Calculated properties

Sr₃GeO(100)/Ge(110) interface; r2SCAN+rVV10 with HSE06 band edges; VBM of Sr₃GeO relative to Ge 0.175 eV; CBM of Sr₃GeO relative to Ge 0.162 eV
PbTe(111)/GaAs(111)A interface, fit 3; r2SCAN+rVV10 with HSE06 band edges; VBM of PbTe relative to GaAs -0.109 eV; CBM of PbTe relative to GaAs -1.03 eV
RuP₂(010)/t-ZrO₂(100) interface, fit 2; r2SCAN+rVV10 with HSE06 band edges; VBM of RuP₂ relative to ZrO₂ 3.23 eV; CBM of RuP₂ relative to ZrO₂ -1.42 eV
NdB₃O₆(101̄)/CaZn₂As₂(101̄1) interface; r2SCAN+rVV10 with HSE06 band edges (remark: 4f levels left out); VBM of NdB₃O₆ relative to CaZn₂As₂ -4.18 eV; CBM of NdB₃O₆ relative to CaZn₂As₂ 2.05 eV